Calculated properties

When a neutral Ge vacancy defect in Zn3GeO4 (R3m) (cell size N_atoms = 32) is calculated with rev-vdW-DF2, the calculated widest gap near the Fermi level is 0.299 eV and the calculated gap between filled and empty levels is 0.299 eV.